Calculated properties

Calculations on interstitial Li in TiO2(B) [C2/m] (in the growth that favours it most) with r2SCAN with HSE06 band edges (remark: further charges may be stable) yield a formation energy with Fermi level at valence band top (charge +1) of -3.59 eV.
With r2SCAN with HSE06 band edges, we obtain for a substitutional Se impurity at the Sb site in half-Heusler VRuSb [F-43m] (defect formation energy minimized over growth conditions) (remark: further charges may be stable) a formation energy with Fermi level at valence band top (charge +1) of 0.86 eV and a formation energy with Fermi level at valence band top (charge -1) of 3.72 eV.
Calculations on the (001) surface plane of RbCON$_{4}$H [P-1] (2 N termination above RbN) with DFT (r2SCAN) yield an outer atoms move out from slab middle (N) of -0.12 Å.
With r2SCAN with HSE06 band edges, we obtain for a substitutional S impurity at the Cl site in Na$_{3}$OCl [Pm-3m] (defect formation energy minimized over growth conditions) (remark: further charges may be stable) a formation energy with Fermi level in mid gap of 0.54 eV.
With r2SCAN+rVV10, we obtain for Ca(AsF6)2 [P-4m2] an exfoliation energy of 9.3 meV/Å², an exfoliation energy of 17 meV/atom, a layer ionisation energy of 10.99 eV and a layer electron affinity of 4.32 eV.
Calculations on a S interstitial in AgCu$_{2}$SbS$_{4}$ [I-42m] (defect formation energy minimized over growth conditions) with r2SCAN with HSE06 band edges (remark: further charges may be stable) yield a formation energy with Fermi level in mid gap of 1.57 eV.
Calculations on O on P's site next to P on In's site in zinc-blende InP [F-43m] with hybrid DFT (HSE06) yield a binding energy (positive if they attract) (Fermi level at the valence band's top) of 0.39 eV, a binding energy (positive if they attract) (Fermi level at mid-gap) of 1.32 eV, a binding energy (positive if they attract) (Fermi level at the conduction band's bottom) of 1.84 eV and a binding energy (positive if they attract) (between neutral defects) of 1.84 eV.
With hybrid DFT (HSE06), we obtain for the (10-11) surface plane of Sr$_{2}$H$_{3}$I [P-3m1] (half a layer of H termination above H and Sr$_{2}$I, from the bulk band edges) an ionization potential of 4.33 eV.
Calculations on a neutral Ba vacancy in 4H-BaRuO$_{3}$ [P6$_{3}$/mmc] (2a site (0, 0, 0), Ba-rich conditions) with DFT (r2SCAN) yield a formation energy of 6.33 eV.
Calculations on a substitutional Sn impurity at the In site in BaIn$_{2}$Se$_{4}$ [Fddd] (32h site at (0.12, 0.26, 0.75)) with r2SCAN+rVV10 with HSE06 band edges yield a transition level above valence band (+1/0) of 1.86 eV, a transition level below conduction band (+1/0) of 0.81 eV, a transition level above valence band (0/-1) of 2.07 eV and a transition level below conduction band (0/-1) of 0.60 eV.
Calculations on the (10-11) surface of LiYGa4 [P-6m2] (ending in Li over Ga) with DFT (r2SCAN) yield a work function of 3.35 eV.
Calculations on the (100) surface plane of Hf$_{2}$Cr$_{2}$C$_{3}$ [C2/m] (half a layer of C termination above Hf) with DFT (r2SCAN) yield a work function of 4.59 eV.